First-principles data

With SG4, we obtain for tantalum vanadium nitride (Ta₃VN₄) [P6̄m2, no. 187] (remark: without LO-TO splitting) a top optical phonon of 646 cm-1. With PET-OMat-S (machine-learned potential), we obtain for the Nb-V-Mo compound Nb₄V₂Mo₃ [P3̄m1, no. 164] a shear modulus (Hill average) of 32.44 GPa, a Young's modulus (Hill average) of 92.15 GPa, an elastic constant C11 of 230.7 GPa, an elastic constant C12 of 166.3 GPa, an elastic constant C13 of 176.5 GPa and an elastic constant C33 of 234.8 GPa. Calculations on zirconium titanium nitride (Zr₂TiN₃) [P6̄2c, no. 190] with MS0 yield a density of states within about 0.4 eV of the Fermi level of 0.549 states/eV per atom and an energy of mixing from TiN and ZrN in the P-62m structure of 47.41 meV/atom. With r2SCAN meta-GGA, we obtain for the (010) surface of CrAu8Ag2 [P-1] (9.8 Å film) (remark: not the ground state) a surface energy of 1.11 J/m2. Calculations on the RuGeSi(100) surface [P4/nmm, no. 129] (film 10.2 angstroms in thickness) with DFT (PBEsol) yield a work function of 4.87 eV. Calculations on yttrium scandium oxide (YScO₄) [Cm, no. 8] with TM yield a calculated widest gap near the Fermi level of 3.665 eV and a calculated gap between filled and empty levels of 3.665 eV. Calculations on SrTaNO₂ [I4cm, no. 108] with MS-B86bl yield an energy of formation of -2.23 eV/atom. With HSE12, we obtain for a (100) slab of Ca-Au-Cd compound CaAu₄Cd₂ [I4/mmm, no. 139] (film 10.6 angstroms in thickness) (remark: doubtful) a density of states within about 0.2 eV of the Fermi level of 0.316 states/eV per atom. With r2SCAN meta-GGA, we obtain for Fe_Ru in Mo-Ru-Al compound Mo₂RuAl₅ [P4/mmm, no. 123] (sublattice concentration 1/4) (remark: doubtful) a net spin moment of the cell of 1.982 μB. Calculations on a (100) slab of V-Mo compound V₅Mo [Cmmm, no. 65] (film 8.5 angstroms in thickness) with r2SCAN meta-GGA yield a density of states within about 0.2 eV of the Fermi level of 1.344 states/eV per atom. Calculations on Cd_Au (site 1 of 3) in Au-Cu compound Au₅Cu₃ [Cmmm, no. 65] (sublattice concentration 1/20) with r2SCAN meta-GGA yield a substitution energy of -0.31 eV. Calculations on strontium calcium tin silicide (Sr₆Ca₆SnSi₅) [P6̄, no. 174] with PET-MAD-S 1.6 (machine-learned potential) yield a transverse speed of sound in a polycrystal of 2.797 km/s and an elastic Debye temperature of 293.7 K. Calculations on Ba₄NaAgLi₂Te₄F₄ [I4̄2m, no. 121] with PET-MAD-S 1.6 (machine-learned potential) yield a bulk modulus of 38 GPa. With HSE06 hybrid DFT, we obtain for the Co-Ni-Ag compound Co₃Ni₂Ag₃ [Cmmm, no. 65] (remark: doubtful: it includes the strain energy of another functional's geometry) an energy of formation of 0.22 eV/atom. With HSE06 hybrid DFT, we obtain for a neutral S vacancy (site 1 of 5) in a sheet of Ta2Mo3S10 (30-atom cell) a calculated widest gap near the Fermi level of 0.365 eV and a calculated gap between filled and empty levels of 0.000 eV. With HSE06 hybrid DFT, we obtain for SrNi2Al9 [P6/mmm] a density of states within about 0.4 eV of the Fermi level of 0.261 states/eV per atom. With BLYP, we obtain for a (010) slab of Co-Pd-Au-Sn compound CoPdAu₂Sn₄ [C2/m, no. 12] (film 10.3 angstroms in thickness) (remark: doubtful: it includes the strain energy of another functional's geometry) a surface energy of 0.44 J/m2. With DFT (PBEsol), we obtain for a (101) slab of Cr-Rh compound Cr₈Rh [I4/mmm, no. 139] (film 8.1 angstroms in thickness) a density of states within about 0.2 eV of the Fermi level of 1.159 states/eV per atom. Calculations on a (100) slab of barium copper cadmium sulfide (Ba₂Cu₂Cd₂S₅) [C2/m, no. 12] (film 19.9 angstroms in thickness) with BEEF-vdW yield an ionization energy of 3.96 eV. With HISS, we obtain for a (112̄0) slab of cesium cadmium thallium chloride (CsCdTlCl₆) [P312, no. 149] (film 6.8 angstroms in thickness) a calculated band gap of 4.20 eV. With DFT (PBEsol), we obtain for Al₂SeSTe [Cc, no. 9] (remark: doubtful) a hole mass (harmonic mean over directions) of 1.788 m_e. With r2SCAN meta-GGA, we obtain for Sn_Ti (site 4 of 4) in hafnium titanium niobium nitride (HfTi₄NbN₆) [Pm, no. 6] (sublattice concentration 1/8) a lattice constant a of 5.356 Å, a lattice constant b of 3.106 Å, a lattice constant c of 7.487 Å, a mean distance from the doped site to its 6 nearest neighbours of 2.176 Å and a change in volume per atom of 2.908 %. With MS1, we obtain for a (110) slab of strontium tin selenide (SrSn₂Se₃) [Pmc2₁, no. 26] (film 11.3 angstroms in thickness) an electron affinity of 3.23 eV. Calculations on calcium magnesium molybdenum oxide (Ca₂MgMoO₆) [Fm3̄m, no. 225] with WC yield a volume of 11.7 Å³/atom.